DFT results

DFT-PBEsol predicts that Al2MgO4 spinel (biaxially strained by -1.6% in the (111) plane) has a calculated direct band gap of 5.371 eV. DFT-PBEsol predicts that InS2Ta (P-6m2) has a conduction-electron mean free path at room temperature of 7.484 nm. SevenNet-0 (machine-learned potential) gives PdRu2Si2 (P4/mbm) a volume of 13.6 Å³/atom. PBEsol+DMFT predicts that B2Nb (R-3m) has a calculated band gap of 0.00 eV. When B2Nb (AlB2 type, P6/mmm) is measured, the band gap is 0 eV (a metal, no gap).